| formula | space group | functional | remark | S_undoped(300 K) with DOS scattering [uV/K] | S_undoped(600 K) with DOS scattering [uV/K] | S_undoped(900 K) with DOS scattering [uV/K] |
|---|---|---|---|---|---|---|
| monoclinic Cu2ZnSnTeSe3 | Cm | r²SCAN + spin-orbit coupling | The undoped crystal's own electrons and holes change the coefficient by 10 μV/K or more up to 10¹⁹ per cm³ at 300 K, up to 10²⁰ at 600 K and up to 10²⁰ at 900 K, and the second set's often at heavier doping and lower temperature too. Those values, of which some even have their sign reversed, hang on the overlap, and on giving electrons and holes the same relaxation time. r2SCAN can close a real gap. HSE06 gives these bands a gap of 0.48 eV | -90 | -86 | -74 |